{"compound": "Y2Ni2O5", "space_group": "P2_1/c, No. 14", "method": "r2SCAN+U", "calculated E_gap [eV]": 3.34}
{"compound": "SrRu2O6", "space_group": "P-31m, No. 162", "method": "HSE06", "volume per atom [A^3/atom]": 13.7}
{"compound": "SmCu3ScTc3O12", "space_group": "R-3, No. 148", "method": "r2SCAN+U+rVV10", "remark": "4f levels left out", "calculated E_gap [eV]": 0.62}
{"compound": "La3ZrN4", "space_group": "I-43m, No. 217", "method": "r2SCAN", "total magnetic moment per atom [μB per atom]": 0.00}
{"compound": "ZrB3", "space_group": "P-3m1, No. 164", "method": "PET-MAD, harmonic, on a structure that the potential relaxed and DFT didn't", "wavenumber of the lowest-lying q = 0 optical phonon computed with an ML potential (negative for an unstable mode) [cm-1]": 61, "ω_max(Γ) (MLIP, no LO-TO splitting) [cm-1]": 1027, "minimum phonon frequency over cell-doubling q-points with a machine-learned interatomic potential (negative values denote imaginary frequencies) [cm-1]": 30, "most negative phonon frequency (MLIP, 0 if no imaginary modes) [cm-1]": 0, "highest phonon wavenumber calculated with a machine-learning force field [cm-1]": 1027, "average vibrational frequency calculated with a machine-learned force field [cm-1]": 510}
{"compound": "Fe3CrO6", "space_group": "Ia-3, No. 206", "system": "(111) facet", "method": "r2SCAN+U", "specific surface energy [J m⁻²]": 1.13}
{"compound": "Zn2BeO3", "space_group": "Cc, No. 9", "method": "r2SCAN", "density [g/cm3]": 5.27}
{"compound": "Ag2ZnSiO4", "space_group": "Pc", "method": "r2SCAN", "density [g/cm3]": 5.97, "energy relative to competing phases [meV per atom]": 15, "cohesive energy per atom [eV atom⁻¹]": 4.51}
{"compound": "Mg2VO4", "space_group": "I4_1/amd, No. 141", "method": "r2SCAN+U", "bulk modulus K [GPa]": 169}
{"compound": "Y3VPd12", "space_group": "Im-3m, No. 229", "method": "r2SCAN", "density [g/cm3]": 10.01, "energy relative to competing phases [meV per atom]": 11, "cohesive energy per atom [eV atom⁻¹]": 4.86, "N(EF) [per eV per atom]": 0.20}
{"compound": "Cu3P", "space_group": "I-4, No. 82", "method": "r2SCAN+rVV10", "total magnetic moment per atom [μB per atom]": 0.00}
{"compound": "CdInSnMoO6", "space_group": "R3, No. 146", "method": "r2SCAN+U", "ΔEf [eV atom⁻¹]": -1.80}
{"compound": "Cu2Co3O4", "space_group": "P2", "method": "r2SCAN+U", "ΔEf [eV atom⁻¹]": -0.91}
{"compound": "NbMnSb", "space_group": "F-43m, No. 216", "method": "r2SCAN", "ΔEf [eV atom⁻¹]": -0.15}
{"compound": "Sr2TmRuO6", "space_group": "P2_1/c, No. 14", "method": "r2SCAN", "modulus of rigidity (G) [GPa]": 78, "Young's modulus E [GPa]": 201}
{"compound": "V2OCl4", "space_group": "C2/m", "method": "r2SCAN+U+rVV10", "calculated minimum direct energy gap [eV]": 1.44}
{"compound": "Ag4P3", "space_group": "P-1, No. 2", "method": "r2SCAN+rVV10", "ΔEf [eV atom⁻¹]": 0.02}
{"compound": "Fe3GeTe2", "space_group": "P63/mmc", "method": "r2SCAN+rVV10", "density [g/cm3]": 7.05, "energy relative to competing phases [meV per atom]": 18, "cohesive energy per atom [eV atom⁻¹]": 4.05, "N(EF) [per eV per atom]": 0.38, "measured": "density = 7.3 g/cm³ (hexagonal, calculated from X-ray cell)"}
{"compound": "PdSnF6", "space_group": "R-3", "method": "the RPA on formation and cohesion (on r2SCAN's orbitals)", "remark": "from white Sn", "RPA-calculated E_form [eV atom⁻¹]": -2.11}
{"compound": "Ac2SiO5", "space_group": "P2_1/c, No. 14", "method": "r2SCAN", "modulus of rigidity (G) [GPa]": 43, "Young's modulus E [GPa]": 111}
{"compound": "Y2Fe3Si4", "space_group": "Cmcm", "method": "r2SCAN", "volume per atom [A^3/atom]": 16.1}
{"compound": "GeSiO4", "space_group": "P-421m", "method": "HSE06", "calculated minimum direct energy gap [eV]": 5.21}
{"compound": "Fe3Ge", "space_group": "Pm-3m, No. 221", "method": "r2SCAN+DMFT at 600 K with a fixed double counting", "DMFT magnetic-ion character of the band-edge states (lesser of the two edge values, 0 if there is no gap or a broad band defines it) [%]": 0.00, "DMFT average long-lived local moment per Fe atom [μB]": 1.67}
{"compound": "LiFe2NbO6", "space_group": "Pbcn, No. 60", "method": "LDA+U", "spin-spiral rotation angle per unit length (generalized Bloch theorem) [° per nm]": 154}